Calculated properties

We ran HSE06 on a neutral In-on-Sr antisite defect (InSr) in In1 Pt4 Sr2 Zn3 (P-4m2) (30-atom supercell, elemental reference states) (remark: doubtful: it includes the strain energy of another functional's geometry) and found that its formation energy E_f is 2.00 eV.

We ran r2SCAN+D3(BJ) on Ta2MoAlN2 (P4/nmm) and found that its near-Fermi-level density of states (DOS, window half-width ≈ 0.4 eV) is 0.289 states/eV per atom.

When C1 Ge6 (C2/m) is calculated with r²SCAN, the length of lattice vector a is 16.54 Å, the length of lattice vector b is 3.791 Å and the c-axis lattice parameter is 9.343 Å.

When a neutral Pt-on-Ga antisite defect (PtGa) (site 2 of 3) in Ba2 Ga4 Pd1 Pt3 (C222) (30-atom host supercell) is calculated with HSE12, the near-Fermi-level density of states (DOS, window half-width ≈ 0.4 eV) is 0.382 states/eV per atom.

When a (100) slab of Ca1 Mg2 Zn9 (C2/m) (8.5-Å-thick slab) is calculated with PBEsol, the near-Fermi-level density of states (DOS, window half-width ≈ 0.2 eV) is 0.377 states/eV per atom.

We ran r²SCAN on Ta2 Te4 Ti1 (C2/m) (remark: doubtful: it includes the strain energy of another functional's geometry) and found that its formation enthalpy is -0.50 eV/atom.

We ran r²SCAN on a (110) slab of Fe4 Mn1 Ni4 Pt1 (P4mm) (5.4-Å-thick slab) and found that its γ_surf is 2.24 J/m2.

When SrMg2Ti2O7 (Cm) is calculated with HSE06, the theoretical energy band gap is 2.55 eV.

When a free-standing 2D crystal of Br6 Ge1 Mn2 (C2/m) (2-layer stack) is calculated with HISS, the valence band maximum below the vacuum level is 7.18 eV.

When a Hf substitutional on Zn (HfZn) in chalcopyrite zinc silicon arsenide (I-42d) (Hf doping level: 25%) is calculated with vdW-DF2 (remark: doubtful), the M_tot per cell is 0.242 μ_B and the max. atomic spin moment m_s is 0.132 μ_B.

When a (010) slab of Ag2 S2 Se1 Te1 (Cmc2_1) (8.4-Å-thick slab) is calculated with PBEsol, the valence band maximum below the vacuum level is 5.18 eV.

When a (10-10) slab of Li1 Se2 Zr1 (P-3m1) (9.6-Å-thick slab) is calculated with mBEEF, the near-Fermi-level density of states (DOS, window half-width ≈ 0.2 eV) is 0.307 states/eV per atom.

We ran r²SCAN on an As substitutional on Ge (AsGe) (site 1 of 2) in ordered La4Ge2.5Sn0.5 (I-4) (sublattice concentration 1/10) and found that its substitutional energy is -1.38 eV.

When a Ga substitutional on Nb (GaNb) in wolframite indium niobate (sublattice concentration 1/4) is calculated with r²SCAN, the substitutional energy is 7.99 eV.

We ran PBEsol+SOC on Cu substituting for Mg in Mg2AgAlS4 (I-42m) (1 in 10) and found that its M_tot per cell is 0.992 μ_B, its max. atomic spin moment m_s is 0.290 μ_B and its maximum absolute site-resolved orbital moment m_orb is 0.071 μ_B.

When a neutral Ca interstitial in Ca4Mg3 (R-3) (28-atom cell, Ca-rich) is calculated with MS2 (remark: doubtful: it includes the strain energy of another functional's geometry), the formation energy E_f is 1.21 eV.

When Ag substituting for Cu in CuAsO4 (I-4) (1 in 4) is calculated with HSE06, the theoretical largest spacing between adjacent energy levels near the Fermi level is 2.674 eV and the theoretical energy separation between the highest filled and lowest empty states is 2.240 eV.

When LaY5N6 (C2/m) is calculated with PET-MAD-S 1.6 (machine-learned potential), the modulus of rigidity (Hill average) is 107.5 GPa, the Young's modulus (Voigt–Reuss–Hill average) is 258.0 GPa, the ν_H is 0.200, the longitudinal sound velocity v_l (polycrystalline) is 6.896 km/s, the transverse wave speed c_T in a polycrystalline solid is 4.224 km/s and the Debye temperature Θ_D from the average sound velocity is 558.8 K.

We ran r²SCAN on Nb6 Pt1 W1 (I4/mmm) and found that its near-Fermi-level density of states (DOS, window half-width ≈ 0.2 eV) is 0.722 states/eV per atom.

We ran HSE06 on a (11-20) slab of Br1 Cs1 O3 (R3m) (16.1-Å-thick slab) and found that its γ_surf is 0.14 J/m2.

When a W substitutional on Nb (WNb) in Mo5 Nb1 (C2/m) (sublattice concentration 1/6) is calculated with r2SCAN+SOC, the near-Fermi-level density of states (DOS, window half-width ≈ 0.4 eV) is 0.527 states/eV per atom.

When a Ca substitutional on Sr (CaSr) in Ag1 Si1 Sr1 (P6_3/mmc) (sublattice concentration 1/8) is calculated with optB88-vdW (remark: doubtful: it includes the strain energy of another functional's geometry), the substitutional energy is 0.13 eV.

When the (001) surface of InCrO3 (Pnma) (7.7 Å film) is calculated with HISS (remark: not the ground state), the valence band maximum below the vacuum level is 7.07 eV.

When a (010) slab of Ag1 Hg1 Rb1 Se2 (C2/m) (4.4-Å-thick slab) is calculated with LDA, the electron affinity is 2.87 eV.

We ran SevenNet-0 (machine-learned potential) on neutral N in an interstitial position (N_i) in P1 S3 Sc8 Te3 (R-3m) (30-atom supercell, elemental reference states) and found that its formation energy E_f is -2.14 eV.

When a neutral B interstitial in CrPd4Au4 (I4/mmm) (27-atom cell) is calculated with r²SCAN (remark: not the ground state), the near-Fermi-level density of states (DOS, window half-width ≈ 0.4 eV) is 0.522 states/eV per atom, the spin polarisation near the Fermi level is 34.37 % and the max. atomic spin moment m_s is 3.581 μ_B.

We ran r²SCAN on a Co substitutional on Rh (CoRh) in Al7 Rh2 Ru5 (P2/m) (sublattice concentration 1/4) and found that its near-Fermi-level density of states (DOS, window half-width ≈ 0.4 eV) is 0.585 states/eV per atom.

When CeSF (cerium fluorosulfide) (P4/nmm) is calculated with PBEsol, the net magnetic moment μ is 0.31 Bohr magnetons per atom.

When a neutral vacancy on the Cu sublattice (VCu) (site 3 of 5) in Cu5 Ni1 (Amm2) (36-atom host supercell) is calculated with HISS, the near-Fermi-level density of states (DOS, window half-width ≈ 0.4 eV) is 0.250 states/eV per atom.

We ran r²SCAN on Ba5 S6 Sn1 (C2/m) and found that its formation enthalpy is -2.07 eV/atom.

When a (100) slab of Ba2 In1 (Pnma) (15.7-Å-thick slab) is calculated with r²SCAN, the γ_surf is 0.45 J/m2.

We ran r²SCAN on a neutral vacancy on the N sublattice (VN) in Mg1 N1 Ni1 Rh2 (P4/mmm) (30-atom host supercell) and found that its average outward displacement of the defect's nearest neighbors is -0.048 Å and its maximum change in position of a host atom is 0.093 Å.